Computed values

formula; space group; system; functional; density of states within about 0.4 eV of the Fermi level [states/eV per atom]
Sn2Mo2SSe7; P3m1; on the lattice of Ti2Mo2SSe7; r2SCAN+rVV10; 0.307